DFT results

When ordered Se-for-Cu substitution (1 per 16 Cu sites) in Cu (space group Fm-3m) (neutral Cu15Se cell of symmetry Im-3m, in tension along [110], other stresses relaxed) is calculated with DFT-PBEsol (remark: not checked against measurements; earlier instabilities weren't tested), the ideal tensile strength (ITS, first local maximum in true stress) is 4.54 GPa, the critical engineering strain εc at peak tensile stress is 7.5 % and the relative change in ideal tensile strength (ITS) compared with the undoped material is -19.9 %.

We ran RPBE on V2AlC (space group P63/mmc) (MAX-phase structure, in tension along [10-10], other stresses relaxed) (remark: the same calculation in r2SCAN missed its lab check) and found that its ideal tensile strength (ITS, first local maximum in true stress) is 27.9 GPa.

We ran DFT-PBEsol on FeAl (space group Pm-3m) (in tension along [100], other stresses relaxed) (remark: the same calculation in r2SCAN missed its lab check; in r2SCAN an instability sets in before the peak) and found that its ideal tensile strength (ITS, first local maximum in true stress) is 17.8 GPa.